Simulation summary

| Crystal | Symmetry | System | Functional | Remark | Result |
|---|---|---|---|---|---|
| Ag1 La2 Sn2(100) surface | P4/mbm | 11.4 Å film | HSE06 | doubtful: it includes the strain energy of another functional's geometry | specific surface energy 0.95 J m-2 |
| Ga1 I1 O6 Pb1(11-20) surface | P312 | 7.8 Å film | r2SCAN | - | valence band maximum below the vacuum level 7.35 eV |
| Ca2 N1 | R-3m | substitutional carbon impurity at the nitrogen site, 1 in 16 | SCAN+rVV10 | - | density of states N(E) averaged over approximately E_F ± 0.4 eV 0.305 states/eV per atom |
| ordered Cd0.2Zn0.8Se0.2Te0.8 | Cm | neutral cadmium-on-tellurium antisite (site 4 of 4), 30-atom cell, from the pure elements | PBEsol | doubtful | formation enthalpy 3.17 eV |
| InGaSb2 | C222 | Hg substituting for In, 1 in 8 | vdW-DF-cx | doubtful: it includes the strain energy of another functional's geometry | substitutional energy -0.06 eV |
| Pd1 Sb5 Ti10 | C2 | neutral titanium vacancy (6-fold site), 32-atom cell | PBEsol | - | density of states N(E) averaged over approximately E_F ± 0.4 eV 1.071 states/eV per atom |
| pyrite-type FeTe2(001) surface | - | 9.3 Å film | HISS | doubtful: this k-mesh is coarse for a metal | electron affinity (EA) 4.06 eV |
| Hf2 Ni1 Ta1 | P4/mmm | - | LDA | - | density of states N(E) averaged over approximately E_F ± 0.2 eV 0.755 states/eV per atom; mean carrier speed at the Fermi energy 3.189 10⁵ m/s |